CoCuNi<sub>2</sub> in P2/m, under biaxial strain of -1.2% in the (010) plane
functional: DFT-PBEsol
remark: doubtful
strain normal to the (010) plane: 0.880 %